[optB86b-vdW] ordered La₃Zn₂Al₀.₅Ga₀.₅ in I4/mmm: density of states N(E) averaged over approximately E_F ± 0.4 eV = 0.935 states/eV per atom
[r2SCAN] SrLaFe2O6 in Fm-3m: density = 6.276 g/cc, mean nearest-neighbour (NN) spacing = 2.089 Å, lattice constant a = 7.717 Å, average distance between Sr and its 12 nearest neighbours = 2.728 Å, average distance between La and its 12 nearest neighbours = 2.728 Å
[optB88-vdW] ordered Cd₀.₅Zn₀.₅PbBi₂ in I4̄: density of states N(E) averaged over approximately E_F ± 0.2 eV = 0.234 states/eV per atom
[PET-OMAD-S (machine-learned potential)] zirconium monogermanide in Cmcm, under biaxial strain of -3% in the (001) plane (remark: without LO-TO splitting): ω_max(Γ) = 275 cm-1
[PBEsol] CoAgTe₄ (cobalt silver telluride) in P2/m: volume per atom = 24.0 Å³/atom
[LDA] NaAgAl₂S₄ (sodium silver aluminum sulfide) in I4̄: calculated minimum direct band gap = 2.531 eV
[SOGGA] KLi₂CuO₂ (potassium lithium copper oxide) in I4/mmm: calculated energy gap = 2.30 eV
[PET-MAD-S 1.6 (machine-learned potential)] ordered In₀.₈Ga₀.₂P in R3m: second-order elastic constant C44 = 28.84 GPa, Poisson's ratio (Voigt–Reuss–Hill average) = 0.288, Vickers hardness (empirical model) = 4.967 GPa, longitudinal sound velocity v_l (polycrystalline) = 4.894 km s⁻¹, isotropic aggregate V_S = 2.671 km s⁻¹, θ_D^el = 304.8 K